Calculated properties

Compound, Symmetry, Functional, Result
Tl2Rh2US6, C2/m, r²SCAN shifted to the HSE06 gap, long-wavelength limit of the optical refractive index n∞ 3.27; high-frequency dielectric constant 10.7; real refractive index (589 nm) 3.33; birefringence in the long-wavelength limit 0.220; Δn at 589 nm 0.420; optical absorption edge at 1 μm⁻¹ (direct transitions only) 1.36 eV
NaGdP2S6, "P-1, triclinic", r²SCAN shifted to the HSE06 gap, long-wavelength limit of the optical refractive index n∞ 2.26; high-frequency dielectric constant 5.09; real refractive index (589 nm) 2.35; birefringence in the long-wavelength limit 0.193; Δn at 589 nm 0.214; νd 19